Formula, Space group, Theory, Formation enthalpy [eV per atom]
rhombohedral As1 In1 O3, R3m, PBE0, -1.40
V3Zn, Cmmm, r²SCAN, -0.04
CdRh2O4, Fd-3m, r2SCANh, -1.11
CaCdSe2, Pmn21, r2SCAN+rVV10, -1.34
La2SiN3, Cmce, HSEsol, -1.48
orthorhombic As4 Ba3 Pd4, Pmmm, r²SCAN, -0.98
lapieite (CuNiSbS3), -, r²SCAN, -0.39
triclinic Mo2 N7 Sr5, P-1, r2SCAN+rVV10, -1.16
orthorhombic ordered PbZr0.4Ti0.6O3, Cmm2, r²SCAN, -2.61
monoclinic As2 Ba1, Pc, r²SCAN, -0.98
hexagonal Hf2 Pb3 Sc3, P63/mcm, r²SCAN, -0.40
orthorhombic Au1 Si1, Pnma, r²SCAN, 0.13